fluorinated monoclinic HfO2(001), with 7.6 bridging F per nm², surface Hf atom (bonded to 5 O and F, and to 2 F of the adsorbate; 1.4 Å below the adsorbate-free surface's top heavy atom) beside reacted F2 (split into 2 × F (on Hf)), coverage 0.95 per nm²
functional: r²SCAN+rVV10
remark: one of several forms of this termination; the surface is metastable, as it has a lower form; other products may be lower
minimum Hf–O bond length: 1.95 angstrom
length of the longest hafnium–oxygen bond: 2.30 angstrom
Hf–F bond length: 2.17 angstrom
d_min(Hf_surf–F_ads): 2.13 angstrom
d_max(Hf–F) to the adsorbate: 2.23 angstrom